DFT results

With optB86b-vdW on r²SCAN geometries, we obtain for iridium impurity atoms dissolved in AlRu (Pm-3m, cubic) (chemical-potential range limited by precipitation of the pure elements or by vacancies forming spontaneously, without other compounds as competing phases) (remark: the same calculation in r2SCAN missed its lab check) an equilibrium activation energy of diffusion by Ru vacancies, from its most stable site (Ru-rich) of 4.17 eV and an equilibrium activation energy of diffusion by Ru vacancies, from its most stable site (Al-rich) of 2.91 eV.
With optB86b-vdW on r²SCAN geometries, we obtain for potassium impurity atoms dissolved in RuSi (Pm-3m, cubic) (chemical-potential range limited by precipitation of the pure elements or by vacancies forming spontaneously, without other compounds as competing phases) (remark: the same calculation in r2SCAN missed its lab check; may not be converged with the cell's size; this route is in doubt) an equilibrium activation energy of diffusion by Ru vacancies, from its most stable site (Ru-rich) of 6.75 eV, an equilibrium activation energy of diffusion by Si vacancies, from its most stable site (Ru-rich) of 1.85 eV, an equilibrium activation energy of diffusion by Ru vacancies, from its most stable site (Si-rich) of 4.95 eV and an equilibrium activation energy of diffusion by Si vacancies, from its most stable site (Si-rich) of 2.45 eV.